First-principles data

Compound & Case & Functional & Remark & Result \\
\hline
bare Si0.5Ge0.5(100), with buckled dimers (p(2×2)) & Br atom (bonded to Si of the surface) of reacted HBr (split into Br (on Si) and H (on Ge)), coverage 0.82 per nm² & HSE06 ΔSCF on r2SCAN+rVV10 geometries & not checked against measurements; one random arrangement of the alloy; other products may be lower & Br 3d5/2 binding energy shift relative to Br bonded to H in gas-phase HBr -3.37 eV \\
clean (111) surface of copper & Br atom (bonded to 3 Cu of the surface; one of 2 alike) of reacted GaBr3 (split into BrGa (on Cu) and 2 × Br (on Cu)), adsorbate coverage of 1.14 per nm² & r2SCAN ΔSCF on r2SCAN+rVV10 geometries & not checked against measurements; other products may be lower & BE(Br 3d5/2) + Φ(adsorbate-free surface) − BE(Br 3d5/2, Br bonded to Ga in GaBr3 gas) -2.83 eV; Br 3d5/2 BE shift, initial-state part (adsorbate-free surface WF added, reference: Br bonded to Ga in gas-phase GaBr3) 0.02 eV; Br 3d5/2 BE shift due to final-state effects, referenced to Br bound to Ga in GaBr3 vapor (WF of the adsorbate-free surface added to the BE) -2.85 eV \\